r2SCAN predicts that Cs2K2NaReO6 (space group C2/m) has a first-neighbor distance r(Re–O) of 1.87 Å, a first-neighbor distance r(Na–O) of 2.41 Å, a first-neighbor distance r(K–O) of 2.63 Å and a first-neighbor distance r(Cs–O) of 2.82 Å.

r2SCAN gives Ti3Nb2In2 (space group C2/m, no. 12) a Nb–Nb nearest-neighbor distance of 2.84 Å, a first-neighbor distance r(Ti–Nb) of 2.84 Å, a Ti–Ti nearest-neighbor distance of 2.84 Å and a first-neighbor distance r(Ti–In) of 2.89 Å.

r2SCAN predicts that HfZr5Rh6 (space group C2/m, no. 12) has a first-neighbor distance r(Hf–Rh) of 2.71 Å and a first-neighbor distance r(Zr–Rh) of 2.72 Å.

r²SCAN+U gives Mg4Mo3O12 (space group Pnma, no. 62) a first-neighbor distance r(Mo–O) of 1.76 Å and a first-neighbor distance r(Mg–O) of 2.00 Å.

r2SCAN gives K5Co2O4 (space group P-1, no. 2) a first-neighbor distance r(Co–O) of 1.75 Å and a first-neighbor distance r(K–O) of 2.65 Å.

r2SCAN gives Nb2Rh2InBi (space group I-42d, no. 122) a first-neighbor distance r(Nb–Rh) of 2.66 Å, a first-neighbor distance r(Rh–In) of 2.69 Å and a first-neighbor distance r(Rh–Bi) of 2.70 Å.

r2SCAN gives Sc3Pt2Zn9 (space group Immm, no. 71) a Zn–Zn nearest-neighbor distance of 2.40 Å, a first-neighbor distance r(Pt–Zn) of 2.59 Å and a first-neighbor distance r(Sc–Zn) of 2.89 Å.

r2SCAN predicts that NaScMo2O8 (space group P-3m1, no. 164) has a first-neighbor distance r(Mo–O) of 1.71 Å, a first-neighbor distance r(Sc–O) of 2.09 Å and a first-neighbor distance r(Na–O) of 2.53 Å.

r2SCAN gives AuCm3O6 (space group P-1, no. 2) a first-neighbor distance r(Au–O) of 2.00 Å and a shortest Cm–O bond length of 2.28 Å.

r2SCAN gives Ba2Pt6BP (space group R-3m, no. 166) a first-neighbor distance r(Pt–B) of 2.24 Å, a first-neighbor distance r(Pt–P) of 2.44 Å and a first-neighbor distance r(Ba–Pt) of 3.30 Å.

r2SCAN predicts that SrLaGe2 (space group Pmc21) has a Ge–Ge nearest-neighbor distance of 2.64 Å, a first-neighbor distance r(La–Ge) of 3.21 Å and a first-neighbor distance r(Sr–Ge) of 3.21 Å.

r2SCAN gives Pt5Ag4 (space group I4/mmm, no. 139) a first-neighbor distance r(Pt–Ag) of 2.81 Å and a Pt–Pt nearest-neighbor distance of 2.81 Å.

r²SCAN+U gives UCm3O7 (space group Cmcm, no. 63) a first-neighbor distance r(U–O) of 2.12 Å and a shortest Cm–O bond length of 2.30 Å.

r2SCAN predicts that Ba2Sr2Pd (space group P4/mmm, no. 123) has a first-neighbor distance r(Sr–Pd) of 3.10 Å, a first-neighbor distance r(Ba–Pd) of 3.18 Å and a first-neighbor distance r(Ba–Sr) of 4.44 Å.

r2SCAN predicts that SrMg2Ag4Zn (space group R-3m, no. 166) has a first-neighbor distance r(Ag–Zn) of 2.58 Å, a first-neighbor distance r(Mg–Ag) of 2.76 Å and a first-neighbor distance r(Sr–Ag) of 3.36 Å.

r2SCAN predicts that Ca9Ga10Nb2Si6O42 (space group P1, no. 1) has a first-neighbor distance r(Si–O) of 1.60 Å, a first-neighbor distance r(Ga–O) of 1.81 Å, a first-neighbor distance r(Nb–O) of 1.96 Å and a first-neighbor distance r(Ca–O) of 2.27 Å.